| Crystal | Symmetry | Method | Remark | Magnetization M [μB/atom] |
|---|---|---|---|---|
| rhombohedral TlPb6NiSbSi6O21 | R-3, No. 148 | DFT-r2SCAN | the magnetic order is undecided | 0.06 |
| MnPd4 | I4/m | DFT-r2SCAN | - | 0.00 |
| rhombohedral Li2AlC | R3m, No. 160 | DFT-r2SCAN | - | 0.00 |
| tetragonal ordered Mg0.8Cd0.2S | I-4m2, No. 119 | DFT-r2SCAN | - | 0.00 |
| monoclinic Bi2Hg4TaO2F8 | Pc, No. 7 | r²SCAN+rVV10 | - | 0.00 |
| monoclinic Mg2ZnV2O8 | P2_1, No. 4 | DFT-HSE06 | - | 0.00 |
| orthorhombic K2CdSiTe2Se2 | Fmm2, No. 42 | r²SCANh | - | 0.00 |
| Sr2SnO4 | Cmce | DFT-r2SCAN | - | 0.00 |